LDA run on anatase-type zirconia (space group I41/amd), (0 0 1) surface plane, film 8.1 angstroms in thickness finished: E_vac − E_CBM = 3.22 eV [measured: ZrO2 (phase not stated): electron affinity 2.07 eV]